Simulation summary

CsK5I6 (space group C2/m, monoclinic) by r2SCAN+rVV10 => E_above_hull 16 meV atom⁻¹, cohesive energy 2.87 eV atom⁻¹, density 3.33 g/cm³, SOC-corrected formation energy -1.682 eV atom⁻¹